Simulation summary

## RuNdSi (P4/nmm, #129)
DFT (r2SCAN) results
avg. Im ε<sub>inter</sub> for λ from 800 to 2500 nm: 22

## Sn<sub>6</sub>V<sub>6</sub>Y (P6/mmm, #191)
DFT (r2SCAN) results
avg. Im ε<sub>inter</sub> for λ from 800 to 2500 nm: 38

## Y<sub>8</sub>CAs<sub>3</sub>Te<sub>4</sub> (R-3m, #166)
r2SCAN+rVV10 results
avg. Im ε<sub>inter</sub> for λ from 800 to 2500 nm: 3.4

## Pd<sub>5</sub>Co<sub>3</sub> (P4/mmm, #123)
DFT (r2SCAN) results
avg. Im ε<sub>inter</sub> for λ from 800 to 2500 nm: 40

## Pt<sub>5</sub>NiMg<sub>4</sub> (P4/mmm, #123)
DFT (r2SCAN) results
avg. Im ε<sub>inter</sub> for λ from 800 to 2500 nm: 28

## Ag<sub>10</sub>Pd<sub>2</sub>Ba (Fmmm, #69)
DFT (r2SCAN) results
avg. Im ε<sub>inter</sub> for λ from 800 to 2500 nm: 36

## Ti4ZnBi (Cmmm)
DFT (r2SCAN) results
avg. Im ε<sub>inter</sub> for λ from 800 to 2500 nm: 29

## AlV<sub>4</sub>C<sub>2</sub>As (P-6m2, #187)
DFT (r2SCAN) results
avg. Im ε<sub>inter</sub> for λ from 800 to 2500 nm: 37